Computed values

Q: What does SevenNet-l3i5 (machine-learned potential) give for V2Ru2PtAu3 in Fmmm?
A: The Hill-averaged shear modulus GH is 43.92 GPa, the VRH Young's modulus is 122.7 GPa, the largest normal-mode wavenumber at the simulation cell's Brillouin-zone center is 209.4 1/cm, the Poisson's ratio (Voigt–Reuss–Hill average) is 0.397, the longitudinal wave speed cL in a polycrystal is 4.183 km/s and the transverse acoustic velocity vT in polycrystalline form is 1.729 km/s.

Q: What does PET-OMAD-S (machine-learned potential) give for CsZnAs in P63/mmc?
A: The Hill-averaged shear modulus GH is 22.88 GPa, the VRH Young's modulus is 55.52 GPa, the elastic stiffness c11 is 85.62 GPa, the elastic stiffness c12 is 25.34 GPa, the elastic stiffness c13 is 9.15 GPa and the elastic stiffness c33 is 48.59 GPa.

Task: estimate the MACE-MPA-0 (machine-learned potential) result for NbIrGe in P-6m2.
Answer: Hill-averaged shear modulus GH 64.38 GPa, VRH Young's modulus 178.8 GPa, elastic stiffness c11 357.1 GPa, elastic stiffness c12 281.1 GPa, elastic stiffness c13 165.5 GPa and elastic stiffness c33 478.0 GPa

Task: estimate the MACE-MPA-0 (machine-learned potential) result for cadmium nitride (Cd3N2) in P6_3/mmc.
Answer: Hill-averaged shear modulus GH 31.18 GPa, VRH Young's modulus 84.81 GPa, elastic stiffness c11 143.0 GPa, elastic stiffness c12 93.16 GPa, elastic stiffness c13 69.24 GPa and elastic stiffness c33 159.5 GPa

Task: estimate the PET-OMAD-S (machine-learned potential) result for Y2RhGe in Amm2.
Answer: Hill-averaged shear modulus GH 33.94 GPa, VRH Young's modulus 90.54 GPa, Poisson's ratio (Voigt–Reuss–Hill average) 0.334, longitudinal wave speed cL in a polycrystal 4.464 km/s, transverse acoustic velocity vT in polycrystalline form 2.230 km/s and Debye temperature (elastic) 267.9 K

Q: What does SevenNet-0 (machine-learned potential) give for Y2Pd2O5 in P4_2/m?
A: The Hill-averaged shear modulus GH is 38.66 GPa, the VRH Young's modulus is 105.3 GPa, the elastic stiffness c11 is 176.8 GPa, the elastic stiffness c12 is 93.65 GPa, the elastic stiffness c13 is 92.31 GPa and the elastic stiffness c33 is 251.4 GPa.

Q: What does PET-OMAD-S (machine-learned potential) give for Ba2AgP in R-3m?
A: The Hill-averaged shear modulus GH is 11.79 GPa, the VRH Young's modulus is 30.25 GPa, the elastic stiffness c11 is 39.20 GPa, the elastic stiffness c12 is 12.03 GPa, the elastic stiffness c13 is 18.52 GPa and the elastic stiffness c33 is 32.29 GPa.

Q: What does MACE-MPA-0 (machine-learned potential) give for RuCu2 in Cmcm?
A: The Hill-averaged shear modulus GH is 53.96 GPa, the VRH Young's modulus is 147.2 GPa, the Poisson's ratio (Voigt–Reuss–Hill average) is 0.364, the longitudinal wave speed cL in a polycrystal is 5.037 km/s, the transverse acoustic velocity vT in polycrystalline form is 2.327 km/s and the Debye temperature (elastic) is 334.8 K.